MACE-MPA-0 (machine-learned potential) gives Cs5RbAu2Ge8 in Pm a bulk modulus B_0 of 16 GPa.